DFT results

1. TlEr2Cu3S5 (space group Cmcm): r²SCAN NN Cu–S separation 2.32 Å, NN Er–S separation 2.63 Å, NN Tl–S separation 3.23 Å